First-principles data

HfSi$_{3}$Ti$_{2}$ in C2/c, no. 15 | LDA (remark: doubtful: it includes the strain energy of another functional's geometry) | relative energy vs. C2 ordering: -0.761 meV per atom